SiH4 in I-43m, -0.8% biaxial strain in the (111) plane by rVV10 (remark: doubtful: two programs disagree under rVV10) -> mean atomic volume 12.5 Å³/atom
zinc blende SnTe by HSE06 -> strong-absorption edge at α = 10 × 10⁴ cm⁻¹ 1.236 eV, reflectance at 589 nm 31.75 %, refractive index at a wavelength of 589 nm 3.045, optical extinction coefficient at a wavelength of 589 nm 1.218, refractive index at a wavelength of 193 nm 1.036, optical extinction coefficient at a wavelength of 193 nm 1.796 [measured: SnTe (Fm-3m): refractive index 6.5]
Mg1 Na2 S1 Se3 Sn1 in Cm, no. 8 by PBEsol -> GH 5.78 GPa, aggregate Young's modulus Y (VRH) 16.32 GPa, isotropic Poisson ratio (VRH) 0.413, polycrystalline longitudinal elastic wave velocity vl 3.419 km/s, S-wave velocity of the polycrystalline material 1.318 km/s
C8H24Cl2CuN4O8 in P-1, no. 2 by rVV10 -> E_form -0.21 eV per atom
InSbSnTe4, sheet by PBEsol (remark: doubtful) -> valence band maximum below the vacuum level 4.72 eV
Au2 Co1 Cu1 Sn2 in C2/m, no. 12 by PET-OMat-S (machine-learned potential) -> GH 30.54 GPa, aggregate Young's modulus Y (VRH) 82.83 GPa, isotropic Poisson ratio (VRH) 0.356, polycrystalline longitudinal elastic wave velocity vl 3.449 km/s, S-wave velocity of the polycrystalline material 1.631 km/s, ΘD (elastic) 207.8 K
Fe3 Ru1 Ti4 in I4/mmm, no. 139 by MACE-MPA-0 (machine-learned potential) -> mean atomic volume 13.4 Å³/atom
Ca1 Cs2 Mn2 Te4 in C2/m, no. 12 by r²SCAN (remark: not the ground state) -> net magnetization 1.11 Bohr magnetons per atom
SrMnAs in P4/nmm, at 4.5 GPa by PBEsol -> net magnetization 0.65 Bohr magnetons per atom
Hf3 N7 V4 in C2/m, no. 12 by vdW-DF2 (remark: doubtful: it includes the strain energy of another functional's geometry) -> E_form -1.25 eV per atom
Ge1 Ni3 Pd3 Si5 in P4mm, no. 99 by HSE12s -> mean density of states in a window of roughly ±0.4 eV centred on EF 0.225 states/eV per atom
Hg1 Mg4 Se1 Te4 in Cm, no. 8, at 4.5 GPa by HSE06 -> mean atomic volume 29.5 Å³/atom
Al5 As3 In3 Sb5 in R3m, no. 160 by PBEsol -> mean atomic volume 28.7 Å³/atom
Bi2Si3O9 in P63/m, at 2 GPa by r²SCAN -> conduction-band effective mass 0.90 m₀
Au3 In3 Ni4 in P2/m, no. 10 by MACE-MPA-0 (machine-learned potential) -> lowest Γ-point phonon frequency excluding acoustic modes (imaginary reported as negative) 43.60 cm⁻¹
C8H6I4 in P-1, at 3 GPa by r2SCAN+D3(BJ) -> conduction-band effective mass 2.36 m₀
CsNiIrCl6 in P312 by PBEsol -> GH 10.24 GPa, aggregate Young's modulus Y (VRH) 26.81 GPa, elastic stiffness constant C11 48.78 GPa, elastic stiffness constant C12 19.17 GPa, elastic stiffness constant C13 12.88 GPa, elastic stiffness constant C33 30.66 GPa
SrCoPdO6 in P-31m, +2% uniaxial strain along [0001], other dimensions held by PBEsol (remark: doubtful: a missing or small moment may come from starting with too little spin, or none) -> net magnetization 0.22 Bohr magnetons per atom
C4H6Cl10Ge4 in P-1 by vdW-DF-C09 (remark: doubtful: it includes the strain energy of another functional's geometry) -> E_form -0.59 eV per atom
La1 Na1 O6 Ta2 in Fm-3m, no. 225 by HSEsol -> calculated bandgap 0.00 eV
Cd1 S1 Se1 Zn1 in R3m, no. 160 by PBEsol -> mass per unit volume 5.087 g/cc, mean NN distance 2.400 Å, lattice constant a 4.052 Å, c 19.90 Å, average Cd-site bond length (4 nearest neighbors) 2.539 Å
Ag2 Co1 Sc3 in Cmmm, no. 65, -1.2% biaxial strain in the (001) plane by HISS -> mean density of states in a window of roughly ±0.4 eV centred on EF 0.509 states/eV per atom, energy difference ΔE with respect to the unstrained lattice 1.898 meV per atom, average in-plane stress (tensile positive) -1.350 GPa
Ge1 Si4 Sn1 in Cm, no. 8 by PBEsol (remark: doubtful: the gap is so narrow that the bands may be inverted) -> hole effective mass (harmonic mean over directions) 0.159 m₀
NbV4Au5 in P4/mmm by r²SCAN -> mass per unit volume 13.60 g/cc, mean NN distance 2.764 Å, lattice constant a 2.764 Å, c 20.48 Å, average Au-site bond length (12 nearest neighbors) 2.809 Å
Bi3 La1 Mo4 N12 in C2, no. 5 by PBEsol -> mean atomic volume 16.1 Å³/atom
Hg1 Mg1 Se3 Te1 Zn2 in Cm, no. 8 by PBEsol -> mean atomic volume 26.2 Å³/atom
CaSn2Te3 in P-3m1, -1% biaxial strain in the (0001) plane by GLLB-SC -> conduction-band effective mass 0.19 m₀
CdY in Pm-3m by optB88-vdW -> elastic stiffness constant C44 41.64 GPa, isotropic Poisson ratio (VRH) 0.307, polycrystalline longitudinal elastic wave velocity vl 3.892 km/s, S-wave velocity of the polycrystalline material 2.054 km/s, ΘD (elastic) 230.3 K
AlGa3TeSeS2 in P1, P1 order with 50% unlike pairs by r2SCAN+D3(BJ) -> E_form -0.69 eV per atom
Al6 Ni3 Pt2 Ti1 in Amm2, no. 38 by r²SCAN -> E_form -0.71 eV per atom
Br2 Fe1 I2 Li1 in C2, no. 5, -1.5% biaxial strain in the (001) plane by r²SCAN -> conduction-band effective mass 4.53 m₀
W4CuAgGa2 in Pm by r²SCAN -> average W-site bond length (14 nearest neighbors) 2.902 Å